DFT results

r2SCAN+rVV10 predicts that the band of the torsion of OH bonded to Si (mixed with the bend of OH bonded to Zr; one mode per cell) at the reacting site before the step Zr-O-H* + Hf(NMe2)4 → Zr-O-Hf(NMe2)3* + HNMe2 (earlier: ZrCl4 binds at O-H and loses Cl as HCl, then H2O replaces the grafted group's Cl with OH, releasing HCl (three times)) on α-cristobalite SiO2(101) slab bearing 4.9 single silanols (≡Si-OH) per square nanometer of surface (simulation cell of 1.6 nm²) (remark: not checked against measurements) has an infrared intensity (per cell, field normal to the surface) of 0.1 km/mol.